{"formula": "Zr4AsN2S", "sg": "P-6m2, hexagonal", "xc": "vdW-DF2", "near-Fermi-level density of states (DOS, window half-width ≈ 0.2 eV) [states/eV per atom]": 0.396}